DFT results

With RPBE, we obtain for near-interface trivalent silicon (two N back bonds, one O back bond), Si2N2O on Si(001) (3.5 Å into the amorphous Si2N2O from interface 1, total charge 0, reaction: Si• + HF → Si-F + H) (remark: one path at one site in one model; the released atom ends up bonded, not free; an end point may not be fully relaxed; not checked against measurements) a forward barrier of 0.88 eV, a reverse barrier of 1.43 eV and a reaction energy (final less initial state) of -0.55 eV.
Calculations on an In atom (bonded to 5 O; 2.53 Å from the defect) at interstitial H (charge +1; as a hydroxyl; nearest metals In at 2.5 Å, In at 2.5 Å, Zn at 2.6 Å, In at 2.7 Å and In at 2.7 Å) in amorphous InGaZnO4 with a low mass density of 4.75 g cm⁻³ with r2SCAN meta-GGA (remark: such values missed their lab check, which had only other elements; a learned potential made the glass) yield a quadrupole coupling C_Q of ¹¹⁵In of -175 MHz and a field-gradient asymmetry η of 0.16.
With r²SCAN ΔSCF, we obtain for an In atom (with a share of the trapped electrons; neighbours O at 2.07, 2.11, 2.16 and 2.29 Å; nearest metal Zn at 2.69 Å; 2.02 Å from the defect) at an O vacancy (charge 0; the missing O was bonded to 2 In and 2 Zn; nearest metals Zn at 1.7 Å, In at 1.8 Å, In at 2.0 Å, Zn at 2.4 Å and Zn at 3.1 Å) in amorphous oxide with a metal composition of In:Ga:Zn = 5:1:6 (remark: not checked against measurements; a learned potential made the glass) a core-level In 3d binding-energy shift (relative to its element's mean in the defect-free film) of 0.11 eV.
With ωB97M-V//r²SCAN+rVV10 with a CCSD(T) cluster correction, we obtain for the etch step (*O)2Si(OH)2 + HI(g) → (*O)2SiI(OH) + H2O(g) (HI replacing OH) on hydroxylated low-quartz SiO2(0001) with 9.7 geminal Si-OH per nm² (1.44 nm^2 surface supercell) (remark: r2SCAN+rVV10 missed its lab check on barriers; a higher saddle may lie on the way; the saddle covers only a later part of the step; the saddle covers only part of the step) a reverse barrier (from the adsorbed products) of 0.74 eV.
With r2SCAN meta-GGA, we obtain for the point defect W_B in zinc-blende boron arsenide (q = -1, W displaced from the lattice site on relaxation, similar to a vacancy–interstitial complex) (remark: rough, as its electronic state depends on the k-points) a distance from W to As (the 7th nearest As among the neighbors of W and of its starting site) of 4.00 Å and a stretching force constant between W and As (the 7th nearest As among the neighbors of W and of its starting site) of 1.4 eV/Å².
With r²SCAN-D4//ωB97X-D3(BJ), we obtain for gaseous Cu(OH)2 (name: dihydroxocopper) (remark: not checked against measurements; the double hybrid and the other functionals disagree) a vertical electron affinity of 2.03 eV, an adiabatic electron affinity of 2.18 eV and an anion vertical detachment energy of 2.67 eV.
With HSE06 on r²SCAN geometries, we obtain for an O atom (bonded to 1 In, 1 Ga and 2 Zn; to 1 In, 1 Ga and 1 Zn without the defect; 3.45 Å from the defect) at interstitial H (charge +1; as a hydroxyl; nearest metals Zn at 2.5 Å, Zn at 2.5 Å, Zn at 2.5 Å, In at 2.6 Å and Zn at 3.1 Å) in amorphous oxide with a metal composition of In:Ga:Zn = 1:3:6 (remark: such values missed their lab check; a learned potential made the glass) a quadrupole coupling C_Q of ¹⁷O of 4.05 MHz.
With PBE0-D3(BJ)//ωB97X-D3(BJ), we obtain for the gas-phase dissociative ionization e⁻ + CrO2Cl(NH2) → CrOCl(NH2) + O⁺ + 2 e⁻ (remark: not checked against measurements; the double hybrid and the other functionals disagree) a thermochemical threshold energy at 0 K of 17.90 eV.
Calculations on Mo on In's site in bixbyite In2O3 in Ia-3 (in its lowest form at each charge) with DD-r²SCAN (remark: not checked against measurements) yield a transition level above valence band (+2/+1) of 2.57 eV, a pressure coefficient of the transition level's height above the valence band (+2/+1) of -9 meV/GPa and a pressure coefficient of the transition level's depth below the conduction band (+2/+1) of 45 meV/GPa.
Calculations on an isolated In⁰–I⁰ atom pair (spin treatment: unrestricted, state: lowest found) with scalar-relativistic r²SCAN yield an expectation value of S² (2.4 Å apart) of 0.00.
Calculations on Mg at the Σ3 (112) symmetric tilt boundary with a [1-10] tilt axis in fcc aluminum (dopant on Al site, 1.28 dopant atoms/nm²) with r²SCAN + Landauer transport (remark: this method missed its lab check on pure metals' clean boundaries; the solute changed the boundary's structure; may not be converged) yield a specific resistance added to the clean boundary's of -0.007 fΩ m², a specific resistance of 0.331 fΩ m², a mean electron reflection probability of 31.9 % and a Landauer conductance per area of 0.9644 ×10¹⁵ S/m².
Calculations on SiH4 on the clean wurtzite ZnO(10-10) surface (molecular adsorption, coverage 0.75 nm⁻²) with r²SCAN+rVV10 (remark: at best metastable, as a reacted form is lower in r2SCAN+rVV10) yield a shortest bond from adsorbate H to surface Zn of 1.88 Å and a largest change in Si-H bond length on adsorption of 0.034 Å.